Simulation summary

When HF adsorbed on TiN(111) terminated by a complete O layer on the sites of the next N layer (not dissociated, surface concentration 1.08E14 cm-2) is calculated with rev-vdW-DF2 (remark: not checked against measurements; an idealized termination), the E_ad (negative values indicate attraction to the surface) is -0.19 eV. When NH3 on clean Si(100)-p(2×2) with buckled dimers (not dissociated, surface concentration 0.85E14 cm-2) is calculated with r2SCAN+rVV10 (remark: this method missed its lab check), the E_ad (negative values indicate attraction to the surface) is -1.64 eV. We ran r2SCAN+rVV10 on the O2/InP(110) adsorption system with a bare substrate (not dissociated, surface concentration 0.68E14 cm-2) (remark: this method missed its lab check; a bond of the surface opens) and found that its E_ad (negative values indicate attraction to the surface) is -1.15 eV. We ran ωB97M-V//r2SCAN+rVV10 on tetrahydrofuran adsorbed on α-cristobalite SiO2(101) with 4.9 single silanols per nm² (not dissociated, surface concentration 0.61E14 cm-2) (remark: the same calculation in r2SCAN+rVV10 missed its lab check) and found that its E_ad (negative values indicate attraction to the surface) is -0.81 eV. When F2 adsorbed on amorphous Al2O3 with 7.2 F per nm² (coverage 0.90 per nm², intact) is calculated with RPBE-D3//r2SCAN+rVV10 (remark: not checked against measurements; one small patch, and a learned potential made the glass; the surface is metastable, as it has a lower form; at best metastable, as a reacted form is lower in r2SCAN+rVV10), the E_ad (negative values indicate attraction to the surface) is -0.19 eV. When iPrOH adsorbed on amorphous HfO2 with 6.7 OH per nm² (not dissociated, surface concentration 0.84E14 cm-2) is calculated with HSE06-D3//r2SCAN+rVV10 (remark: not checked against measurements; one small patch, and a learned potential made the glass), the E_ad (negative values indicate attraction to the surface) is -1.26 eV. When AlHCl2 adsorbed on Ru(0001) is calculated with rev-vdW-DF2 (remark: this method missed its lab check), the adsorption energy, with more negative values meaning stronger binding is -2.93 eV and the formation energy referenced to solid Al and gas-phase HCl and H2 is -4.60 eV. We ran RPA@PBEsol//r2SCAN+rVV10 on RuCp2 adsorbed on Mo(110), with half a layer of O in threefold hollows (2×1) (not dissociated, surface concentration 0.89E14 cm-2) (remark: not checked against measurements) and found that its E_ad (negative values indicate attraction to the surface) is -0.65 eV. When SiCl4 adsorbed on Si-terminated hexagonal MoSi2(10-11) is calculated with rev-vdW-DF2 (remark: this method missed its lab check), the adsorption energy, with more negative values meaning stronger binding is -0.42 eV and the ΔE_form with HCl, SiH4 and H2 gases as the energy reference is -3.58 eV. We ran ωB97M-V//r2SCAN+rVV10 on XeF2 on the rutile SnO2 (110) surface, bare (not dissociated, surface concentration 0.78E14 cm-2) (remark: not checked against measurements; depends on the slab's thickness; at best metastable, as a reacted form is lower in r2SCAN+rVV10) and found that its E_ad (negative values indicate attraction to the surface) is -1.38 eV. When ZnEt2 adsorbed on fluorinated wurtzite ZnO(10-10), with 11.9 F per nm² (not dissociated, surface concentration 0.50E14 cm-2) is calculated with ωB97M-V//r2SCAN+rVV10 (remark: not checked against measurements; the surface is metastable, as it has a lower form; a bond of the surface opens), the E_ad (negative values indicate attraction to the surface) is -1.08 eV. We ran vdW-DF2 on SiMe3F adsorbed on bare NiSi(010), in the setting Pnma, whose b is the shortest axis (not dissociated, surface concentration 0.89E14 cm-2) (remark: not checked against measurements; the thin slab distorts; the surface is metastable, as it has a lower form; at best metastable, as a reacted form is lower in r2SCAN+rVV10) and found that its E_ad (negative values indicate attraction to the surface) is -0.37 eV. We ran r2SCAN+rVV10 on BuPO3H2 adsorbed on bare Cu2O(111) (not dissociated, surface concentration 0.81E14 cm-2) (remark: not checked against measurements) and found that its E_ad (negative values indicate attraction to the surface) is -2.49 eV. We ran vdW-DF2 on O adatom on clean Ni(111) (θ = 1.20 nm⁻²) (remark: the same calculation in r2SCAN+rVV10 missed its lab check) and found that its E_ad (negative values indicate attraction to the surface) is -5.07 eV and its energy of adsorption from half an isolated O2 molecule is -2.38 eV. When MgCp2 adsorbed on bare CoSi2(111), ending in a Si-Co-Si trilayer (not dissociated, surface concentration 0.91E14 cm-2) is calculated with r2SCAN+rVV10 (remark: not checked against measurements; partly dissociated, with a bond stretched by over 18%), the E_ad (negative values indicate attraction to the surface) is -1.40 eV. We ran rev-vdW-DF2//r2SCAN+rVV10 on OH adsorbed on hydroxylated monoclinic ZrO2(-111), with 4.5 bridging OH per nm² (not dissociated, surface concentration 0.75E14 cm-2) (remark: not checked against measurements) and found that its E_ad (negative values indicate attraction to the surface) is -1.71 eV. We ran ωB97M-V//r2SCAN+rVV10 on HF/bixbyite-In2O3(111) (clean surface) (not dissociated, surface concentration 0.56E14 cm-2) (remark: not checked against measurements; at best metastable, as a reacted form is lower in r2SCAN+rVV10) and found that its E_ad (negative values indicate attraction to the surface) is -0.28 eV. We ran rev-vdW-DF2 on AlH(CH3)2* on Al-terminated Al3Ta(110) (remark: this method missed its lab check) and found that its adsorption energy, with more negative values meaning stronger binding is -1.70 eV and its formation energy referenced to solid Al and gas-phase CH4 and H2 is 0.09 eV. We ran r2SCAN+rVV10 on Cl/β-Si3N4(0001) (6.0 NH2 nm⁻², 6.0 NH nm⁻²) (θ = 0.67 nm⁻²) (remark: not checked against measurements; a self-trapped state could be lower; the gap nearly closes, so it's sensitive to the cell and method) and found that its E_ad (negative values indicate attraction to the surface) is -1.44 eV and its energy of adsorption from half an isolated Cl2 molecule is -0.13 eV. We ran RPBE-D3//r2SCAN+rVV10 on the HBr/anatase TiO2(101) adsorption system with a bare substrate (not dissociated, surface concentration 0.86E14 cm-2) (remark: not checked against measurements; at best metastable, as a reacted form is lower in r2SCAN+rVV10) and found that its E_ad (negative values indicate attraction to the surface) is -0.32 eV. We ran RPBE-D3//r2SCAN+rVV10 on SiH3(NMe2) adsorbed on Si0.5Ge0.5(100), with OH on each dimer's Si and H on its Ge, on alternate sides of the row (coverage 0.82 per nm², intact) (remark: not checked against measurements; one random arrangement of the alloy) and found that its E_ad (negative values indicate attraction to the surface) is -0.62 eV. We ran rev-vdW-DF2//r2SCAN+rVV10 on Mo(CO)6 adsorbed on a free sheet of graphene (coverage 0.77 per nm², intact) (remark: not checked against measurements) and found that its E_ad (negative values indicate attraction to the surface) is -0.36 eV. When H2S adsorbed on bare tetragonal SrTiO3(001), SrO-ended (coverage 0.83 per nm², intact) is calculated with ωB97M-V//r2SCAN+rVV10 (remark: not checked against measurements; the real surface's reconstruction is left out; at best metastable, as a reacted form is lower in r2SCAN+rVV10), the E_ad (negative values indicate attraction to the surface) is -0.44 eV. When CH3 adsorbed on Ir(111) precovered with 5.8 CH3C per nm² (1.03 nm² cell) is calculated with optB88-vdW//rev-vdW-DF2 (remark: the same calculation in rev-vdW-DF2 missed its lab check on clean surfaces), the adsorption energy, with more negative values meaning stronger binding is -2.08 eV and the change in E_ads with respect to the pristine surface (positive = less strongly bound) is 0.11 eV. We ran r2SCAN+rVV10//rev-vdW-DF2 on BH2Cl adsorbed on the W (110) facet (remark: the same calculation in rev-vdW-DF2 missed its lab check) and found that its adsorption energy, with more negative values meaning stronger binding is -3.21 eV and its ΔE_form with BH3, HCl and H2 gases as the energy reference is -4.15 eV. When SiF4 adsorbed on bare θ-TaN(0001), ending in Ta (not dissociated, surface concentration 1.12E14 cm-2) is calculated with rev-vdW-DF2 (remark: the same calculation in r2SCAN+rVV10 missed its lab check; the surface is metastable, as it has a lower form; at best metastable, as a reacted form is lower in r2SCAN+rVV10), the E_ad (negative values indicate attraction to the surface) is -0.94 eV. We ran vdW-DF2 on AlCl3 adsorbate on the clean (111) surface of palladium (not dissociated, surface concentration 0.95E14 cm-2) (remark: the same calculation in r2SCAN+rVV10 missed its lab check; counts from the monomer, though the vapour can be largely dimers) and found that its E_ad (negative values indicate attraction to the surface) is -1.25 eV. We ran r2SCAN+rVV10 on AlMe2Cl adsorbed on 4H-SiC(000-1), with one H on each top C atom (not dissociated, surface concentration 1.02E14 cm-2) (remark: not checked against measurements; counts from the monomer, though the vapour can be largely dimers) and found that its E_ad (negative values indicate attraction to the surface) is -0.44 eV. We ran HSE06-D3//r2SCAN+rVV10 on HNMe2 adsorbed on fluorinated β-Ga2O3(010), with 2.9 terminal F and 8.7 bridging F per nm² (not dissociated, surface concentration 0.73E14 cm-2) (remark: not checked against measurements; the surface is metastable, as it has a lower form) and found that its E_ad (negative values indicate attraction to the surface) is -2.20 eV.